Simulation summary

crystal & space group & system & functional & remark & result \\
\hline
BiSbTe3 & P2/m, no. 10 & Ti at the Bi position (Ti_{Bi}), ordered alloy, chemical potentials referenced to the elemental phases & HSE06 & an unsure finite-size correction; a hybrid suits this metal reservoir poorly; not checked against measurements & ΔHf (EF = E_VBM + Eg/2) -1.52 eV; defect charge state q (EF at midgap) 0.00 e; formation energy at the VBM for charge state +1 -1.59 eV; formation energy at the VBM for charge state 0 -1.52 eV; formation energy at the VBM for charge state -1 -0.90 eV \\
one Ga adatom on free-standing monolayer 1H-MoS2 with three vacant S columns around one ring & - & at its energetically most favourable site & r²SCAN+rVV10 & - & atom–sheet distance, measured from the sheet's mid-plane 1.34 Å; QTAIM charge of Ga 0.11 e; Hirshfeld spin population of Ga, N↑ − N↓ 0.02 μB; total magnetic moment 1 μB; shortest Ga–Mo distance d_min 2.52 Å \\